DFT results

| Compound | Symmetry | System | Theory | Remark | Total energy minus that of the C2/m configuration in which 42% of pairs are unlike [meV/atom] |
|---|---|---|---|---|---|
| Mg3ZnO4 | C2/c | - | DFT-PBEsol | - | -0.007 |
| ordered Sc₀.₇₅In₀.₂₅N | #12 | ordering with C2/m symmetry, 46% of pairs unlike | PW91 | doubtful: it includes the strain energy of another functional's geometry | 11.04 |
| Y3InN4 | C2/m | C2/m order with 46% unlike pairs | DFT-r2SCAN | - | 4.930 |
| WTa₃C₄ | #12 | ordering with C2/m symmetry, 46% of pairs unlike | DFT-PBEsol | doubtful: it includes the strain energy of another functional's geometry | -0.683 |